First-principles data

Q: What does PBEsol give for In substituting for Sb in famatinite Cu3SbS4 (space group I-42m) (1 in 4)?
A: The ΔE_sub is -1.07 eV.

Task: estimate the HSE06 result for Ag_Ni in Ni2As (space group Fm-3m, no. 225) (1 out of 16) (remark: doubtful: it includes the strain energy of another functional's geometry).
Answer: ΔE_sub 1.35 eV